DFT results

## Si substituting for Co at the coincidence interface of B20 CoSi(001) with Ti(0001), one antisite atom per 1.15 nm², matched at 6:15 surface cells, rotated by 0°, Ti strained by 3.4% and -0.5%
RPBE results
remark: not checked against measurements; an idealized interface, with no sites tried inside the Ti; the partner has distorted; a lower, rearranged form isn't counted; the interface was relaxed in a higher electronic state
energy change on moving the solute from a substitutional site in bulk CoSi to the most stable segregation site: -2.02 eV

## Si substituting for Co at the B20 CoSi(001)/O-terminated α-quartz SiO2(0001) coincidence interface, antisite on the Co sublattice at 1.7 Å from the interfacial plane, 1.54 nm² per antisite, 8:7 supercell matching, rotation 0°, in-plane strain in SiO2 of 2.9% and 1.8%
r2SCAN results
remark: not checked against measurements; an idealized interface, with no sites tried inside the SiO2; the partner has distorted; the host has moments that may be an artifact; the interface was relaxed in a higher electronic state
energy of the segregated solute minus that of the solute on a substitutional site in bulk CoSi: -3.49 eV

## Cl substituting for Si at the coincidence interface of B20 CoSi(001) with Ta-terminated WC-type TaN(0001), 1 solute per 1.54 nm², 8:21 surface unit cell match, twist angle 0°, TaN strain -0.5% and -1.5%
RPBE results
remark: not checked against measurements; an idealized interface, with no sites tried inside the TaN; the interface was relaxed in a higher electronic state
energy change on moving the solute from a substitutional site in bulk CoSi to the most stable segregation site: -1.99 eV

## Cl substituting for Si at the coincidence interface of B20 CoSi(001) with N-terminated TiN(111), substituting on the most compressed Si site, one solute atom per 1.15 nm², matched at 6:15 surface cells, rotated by 0°, TiN strained by 1.5% and -2.4%
r2SCAN results
remark: not checked against measurements; an idealized interface, with no sites tried inside the TiN; the host has moments that may be an artifact; the interface was relaxed in a higher electronic state
energy of the segregated solute minus that of the solute on a substitutional site in bulk CoSi: -1.58 eV

## Si substituting for Co at the coincidence interface of B20 CoSi(001) with bcc Ta(110), 1.15 nm² per antisite atom, 6:15 coincidence of surface unit cells, 1° in-plane rotation, strain in Ta of 2.7% and -3.2%
PBEsol results
remark: not checked against measurements; an idealized interface, with no sites tried inside the Ta; the interface was relaxed in a higher electronic state
energy change on moving the solute from a substitutional site in bulk CoSi to the most stable segregation site: -2.31 eV

## S substituting for Co at the coincidence interface of B20 CoSi(001) with Ru(0001), one solute atom per 0.96 nm², matched at 5:15 surface cells, rotated by 11.6°, Ru strained by 2.5% and -1.4%
r2SCAN results
remark: not checked against measurements; an idealized interface, with no sites tried inside the Ru; the host has moments that may be an artifact; the interface was relaxed in a higher electronic state; the solute relaxes over 1 Å off that site
energy change on moving the solute from a substitutional site in bulk CoSi to the most stable segregation site: -3.69 eV